Na4ZnBi2 (R-3m) by HSE12 → theoretical Eg 0.76 eV
HfCr2AlC2 (P63/mmc) by PBEsol+DMFT → theoretical Eg 0.00 eV